Calculated properties

| formula | system | method | remark | result |
|---|---|---|---|---|
| a-InGaZnO4 | O atom (bonded to 1 In, 1 Ga and 1 Zn; 2.83 Å from the defect) at an O vacancy holding one H (charge +1; as H on metal; the missing O was bonded to 2 Ga and 1 Zn; nearest metals Zn at 2.2 Å, Ga at 2.2 Å, Ga at 2.4 Å, Zn at 2.8 Å and Ga at 3.2 Å) | r²SCAN | not checked against measurements; a learned potential made the glass; without the cell's charged background, about 0.2 eV higher per unit of positive charge; with the core hole its sign may differ | initial-state contribution to the O 1s binding energy shift from the average over O atoms in the defect-free film -0.16 eV; initial-state chemical shift of the O 1s XPS binding energy from the same atom's defect-free value 0.02 eV |
| cubic diamond (C) | oxygen substitutional (OC), neutral charge state, spin magnetic moment 2 μB | PBEsol | from a small supercell, whose images affect the defect strongly | O self-force constant along the softest principal axis 14.7 eV/Å²; intermediate principal on-site spring constant k_mid of oxygen 29.7 eV/Å²; on-site IFC of O (stiffest axis) 38.1 eV/Å² |
| gas-phase ion-pair formation e⁻ + tBuSH → tBu⁺ + SH⁻ + e⁻ | parent molecule: tert-butanethiol | CCSD(T)//ωB97X-D3(BJ) | not checked against measurements | thermodynamic threshold energy at 0 K 7.63 eV |
| the aqueous cleavage of the Si-Si bond of SiH(OH)-Si on an edge of a ten-atom cage cut from silicon and capped with H, as on a (100) face (a cluster model of silicon) by HF | 3 further explicit waters, etchant at 1 mol/L, associative path | r2SCAN-D4/SMD//B3LYP-D4 | this method missed its lab check | Gibbs free energy of activation ΔG‡ at 25 °C for the greatest climb from the reactants or any previously reached minimum 69.0 kJ/mol; decadic logarithm of the Eyring–Polanyi rate per bond in s⁻¹ at 25 °C with etchant at 1 mol dm⁻³ 0.7 |